{"compound": "BaSnZr2O6", "space_group": "P4/mmm, #123", "method": "vdW-DF-cx", "remark": "doubtful: it includes the strain energy of another functional's geometry", "formation enthalpy [eV per atom]": -3.08}
{"compound": "GeSi2C2Sn", "space_group": "Cm, #8", "system": "-3% axial strain in the [001] direction", "method": "DFT-PBEsol", "mean density of states in a window of roughly ±0.2 eV centred on EF [states/eV per atom]": 0.080, "strain energy per atom [meV/atom]": 5.781, "uniaxial stress (+ tensile, − compressive) [GPa]": -4.027}